We ran r2SCAN+rVV10 on Mo substituting for Co in Ta2Co [I4/mcm] (1 in 8) and found that its substitution energy E_sub is 2.1 eV.